DFT results

Q: What does a mean-field microkinetic model on RPBE//rev-vdW-DF2 (worse than guessing on published processes) give for thermal ALD of NiSi films on a (111)-oriented, Ni/Si-terminated NiSi substrate by successive exposures to Ni(1,4-diisopropyl-1,4-diazabutadiene)2 and SiH3CH3 (doses: 10 Pa for 2 s then 100 Pa for 10 s, with 5 s purges, iPr-dad: 1,4-diisopropyl-1,4-diazabutadiene) (remark: this model missed its lab check; growth from the precursor alone may be false; the model has no sink for the precursor's carbon, so any that stays limits growth; no growth of NiSi; that may be false, as this functional puts deposition too far uphill; not yet steady)?
A: The net Ni growth per cycle (300 °C) is 0.013 atoms/nm², the net Si growth per cycle (300 °C) is 0.015 atoms/nm², the net Ni growth per cycle (400 °C) is 0.00 atoms/nm² and the net Si growth per cycle (400 °C) is 0.052 atoms/nm².

Task: estimate the a mean-field microkinetic model on RPBE//rev-vdW-DF2 (worse than guessing on published processes) result for the Ni(Me-AMD)2/SiH3N(CH3)2 thermal ALD process for NiSi2 on Si-terminated NiSi2(111) (doses: 10 Pa for 2 s then 100 Pa for 10 s, with 5 s purges, Me-amd: N,N'-dimethylacetamidinate) (remark: this model missed its lab check; growth from the precursor alone may be false; the precursor already loosens a ligand as it lands; the model has no sink for the precursor's carbon, so any that stays limits growth; saturation is unsure, as dense layers rebuild the surface; no growth of NiSi2, with solid C favoured; that may be false, as this functional puts deposition too far uphill; not yet steady).
Answer: net Ni growth per cycle (200 °C) 0.0097 atoms/nm², net Si growth per cycle (200 °C) 0.0079 atoms/nm², net Ni growth per cycle (300 °C) 0.00 atoms/nm² and net Si growth per cycle (300 °C) 0.00 atoms/nm²

Q: What does a mean-field microkinetic model on rev-vdW-DF2 (worse than guessing on published processes) give for thermal ALD of Ni2Si on Ni-terminated δ-Ni2Si(100) (axes b < a < c) from NiCp(NO), then SiH4 (doses: 10 Pa for 2 s then 100 Pa for 10 s, with 5 s purges) (remark: this model missed its lab check; the precursor already loosens a ligand as it lands; the model has no sink for the precursor's carbon, so any that stays limits growth; saturation is unsure, as dense layers rebuild the surface; self-limited growth, off the film's composition, with solid SiC favoured)?
A: The net Ni growth per cycle (200 °C) is 3.6 atoms/nm² and the net Si growth per cycle (200 °C) is 7.2 atoms/nm².